Simulation summary

(1 1 0)-oriented AgCuInMg surface in F-43m, 9.2 Å film
functional: TM
remark: doubtful: it includes the strain energy of another functional's geometry
γ_surf: 1.1 J m⁻²

(1 0 1)-oriented Rh2SnY3 surface in P4/mmm, 9.7 Å film
functional: hybrid DFT (HSE06)
remark: doubtful: it includes the strain energy of another functional's geometry
γ_surf: 1.3 J m⁻²

(11-20)-oriented Ir2NiRu3 surface in P3m1, 5.4 Å film
functional: hybrid DFT (HSE06)
remark: doubtful: it includes the strain energy of another functional's geometry
γ_surf: 3.4 J m⁻²

ZrSnS4 in Imma, (110) surface, 7.7 Å film
functional: DFT (r2SCAN)
γ_surf: 0.4 J m⁻²

MnCu3Al4 in P4/mmm, (110) surface, 6.2 Å film
functional: SevenNet-l3i5 (machine-learned potential)
γ_surf: 1.3 J m⁻²

(1 1 0)-oriented HfNbPdTi surface in P4mm, 11.5 Å film
functional: DFT-PBEsol
γ_surf: 2.1 J m⁻²

Pt4Ni5 in I4/mmm, (100) surface, 15.6 Å film
functional: EAM (force field)
γ_surf: 2.5 J m⁻²

(1 0 0)-oriented AsBaGaRh2 surface in I4mm, 8.4 Å film
functional: DFT-PBEsol
γ_surf: 1.2 J m⁻²

Zr2Zn3 in Cmcm, (001) surface, 8.4 Å film
functional: MACE-MPA-0 (machine-learned potential)
γ_surf: 1.5 J m⁻²

(1 0 0)-oriented AuLaPtSi2 surface in P4/nmm, 8.6 Å film
functional: r2SCAN+SOC
remark: doubtful: it includes the strain energy of another functional's geometry
γ_surf: 1.4 J m⁻²

(0 0 1)-oriented Hf2Pt3 surface in I4/mmm, 7.3 Å film
functional: hybrid DFT (HSE06)
remark: doubtful: it includes the strain energy of another functional's geometry
γ_surf: 2.2 J m⁻²

(0 1 0)-oriented Ag2Al2Cu surface in Imm2, 5.6 Å film
functional: r2SCAN+SOC
remark: doubtful: it includes the strain energy of another functional's geometry
γ_surf: 1.3 J m⁻²

CaPtGeSi2 in I4mm, (100) surface, 10.7 Å film
functional: DFT (r2SCAN)
γ_surf: 0.9 J m⁻²

(1 0 0)-oriented IrPZr surface in Pnma, 13.0 Å film
functional: PET-OMat-S (machine-learned potential)
γ_surf: 2.2 J m⁻²

(1 1 0)-oriented Ba5Ga surface in P4/mmm, 8.8 Å film
functional: PET-MAD-S 1.6 (machine-learned potential)
γ_surf: 0.3 J m⁻²

(0 1 0)-oriented CrRu5 surface in Cm, 5.3 Å film
functional: PET-OMat-S (machine-learned potential)
γ_surf: 3.0 J m⁻²